Computed values

- trigonal NbMoAl₁₀ [P312], neutral niobium on the aluminum site (Nb_Al) (site 1 of 5), 36-atom cell, from the pure elements: r2SCAN E_form 0.21 eV
- Li [Im-3m]: PET-OMAD-S (machine-learned potential) bulk modulus K 13 GPa [observed: bulk modulus = 12.1 GPa]
- hexagonal Nb₂MoCN₂(112̄0) slab [P6̄m2], 4.4 Å film: PBE surface energy per unit area 2.64 J/m^2
- TiMoCu2 [Pmn21], (100) surface, 8.8 Å film: LDA calculated energy gap 0.00 eV